DFT results

## GaInAg$_2$Sr in Imm2, neutral Ag$_\text{In}$, pure-element reservoirs, 25-atom supercell
DFT (r2SCAN) results
energy of formation: 0.67 eV

## Zn3SSeTe in Imm2
hybrid DFT (HSE06) results
computed bandgap energy: 2.05 eV

## Zn$_3$Pd$_2$Sr$_2$ in C2/m
MACE-MPA-0 (machine-learned potential) results
remark: without LO-TO splitting
highest optical phonon frequency at Γ: 172 cm⁻¹

## Co$_4$Nb$_4$Si$_3$Ge in P$\bar{4}$3m
MACE-MPA-0 (machine-learned potential) results
isotropic shear modulus μ (Hill approximation): 82.91 GPa
Hill Young's modulus E$_H$: 218.2 GPa
maximum phonon frequency at Γ (simulation cell): 299.0 cm⁻¹
E$_{mix}$ (ref. NbCoGe and NbCoSi, both F$\bar{4}$3m): 2.752 meV per atom
ν$_{VRH}$: 0.316
longitudinal wave velocity of the polycrystalline aggregate: 6.694 km/s

## Mo$_4$TiS$_8$Se$_2$ in Cm, 2D slab, 1-layer
r2SCAN+D3(BJ) results
heat of formation: -0.96 eV per atom

## Ga$_2$ZnAuSc$_4$ in R$\bar{3}$m, neutral V$_\text{Ga}$, pure-element reservoirs, 32-atom supercell
optB88-vdW results
remark: doubtful: it includes the strain energy of another functional's geometry
energy of formation: 1.86 eV

## Ca$_4$AsBiO in I4mm, H$_\text{O}$, sublattice concentration 1/5
DFT (PBEsol) results
remark: doubtful: the moment doesn't fit the electron count, so bands are partly filled on this k-mesh
total spin magnetic moment of the cell: 0.852 Bohr magnetons
largest single-site spin moment (m$_{max}$): 0.069 Bohr magnetons

## Mo2SeTe3 in P2/m, sheet, 4 layers
DFT (LDA) results
ionization potential: 5.05 eV